| Compound | Symmetry | Theory | Result |
|---|---|---|---|
| YPt4In | C2/m, no. 12 | r2SCAN | formation energy -0.83 eV/atom |
| ordered BeIn0.75Al0.25BS4 | P-4, no. 81 | r2SCAN | average volume per atom 17.5 Å^3/atom |